First-principles data

PBEsol on rescaled r2SCAN geometries gives hydrogen trapped by the niobium vacancy in Nb4N3 (space group #139) (lowest-energy Nb site, H coordinated by 5 Nb) (remark: not checked against measurements) an interstitial H–vacancy binding energy without zero-point correction (positive = attractive) of -0.05 eV and an Eb(H–vacancy) for interstitial H (positive = bound, incl. r²SCAN ZPE) of -0.04 eV.
r²SCAN gives H trapped at a vacancy of Ta in Ta5N6 (space group P63/mcm) (the lowest of the inequivalent Ta sites, H next to 1 N) (remark: not checked against measurements; the real crystal is probably full of vacancies, unlike this ideal one; a site further from the vacancy may bind it more) an interstitial H–vacancy binding energy without zero-point correction (positive = attractive) of 0.08 eV and a ZPE-corrected binding energy of interstitial hydrogen to the vacancy (positive for attraction) of 0.13 eV.